DFT results

Compound	Space group	Functional	Bulk elastic modulus [GPa]
O6 Sn1 Sr2 Zr1	#225	rigid-ion Morse (force field)	167
Ag4 Al3 In1 Te8	#5	PET-OMat-S (machine-learned potential)	40
cubic strontium stannate	#221	MACE-MPA-0+D3(BJ) (machine-learned potential)	148
Ge5Si7	Cm	PET-OMat-S (machine-learned potential)	73